Computed values

1. low-density a-InGaZnO4 model with ρ = 4.75 g·cm⁻³, Ga atom (bonded to 4 O; 3.94 Å from the defect) at an O vacancy holding two H (charge 0; as two H on metals; the missing O was bonded to 1 Ga and 2 Zn; nearest metals Ga at 1.8 Å, Zn at 2.0 Å, Zn at 2.8 Å, In at 2.9 Å and Ga at 3.7 Å): DFT (r2SCAN) (remark: not checked against measurements; a learned potential made the glass; with the core hole its sign may differ) initial-state contribution to the Ga 1s binding energy shift from the average over Ga atoms in the defect-free film -0.02 eV, initial-state Ga 1s core-level shift (CLS) from the same atom's binding energy in the pristine structure -0.24 eV